DFT results

With DFT (PBE), we obtain for SnZnMgO$_{4}$ (Imma) a formation enthalpy of -1.85 eV per atom.